First-principles data

rhombohedral β-CuSCN | r2SCAN, of the electrons alone, at long wavelengths | optical anisotropy Δn 0.573 | refractive index (RI) 2.163
Li2Hg2In [P4/mbm] | r2SCAN, for the best-conducting or the mean polarisation | first plasmon energy E_p (best-conducting or mean polarisation) 10.01 eV
NaAgTa2O6 [No. 146], gap: HSE06, wavelength: 1310, thickness: 500 | r2SCAN with independent particles and HSE06's gap, where absorption reaches 1 per μm (remark: by direct transitions alone, 0.11 eV above the indirect gap) | photon energy at α = 1 × 10⁴ cm⁻¹ 3.78 eV
Li2MgF4 [No. 12] | rev-vdW-DF2 | formation energy -3.31 eV atom⁻¹
LuMgAlC2 [No. 156] | r2SCAN meta-GGA | formation energy -0.27 eV atom⁻¹
Na4BiInO6 [C2] | DD-r2SCANH with spin-orbit coupling | theoretical energy band gap 4.40 eV
SnO [No. 14] | r2SCAN+rVV10 | ρ 5.83 g/cm^3 | energy relative to competing phases 55 meV atom⁻¹ | cohesive energy (E_coh) 4.52 eV atom⁻¹ [observed: SnO (P4/nmm): cohesive energy 4.3 eV per atom (heat of atomization of crystalline solid); SnO (tetragonal, P4/nmm): density 6.446 g/cm³ (273 K)]
Li2SrSi [No. 59] | r2SCAN meta-GGA | magnetic moment per atom 0.00 μ_B/atom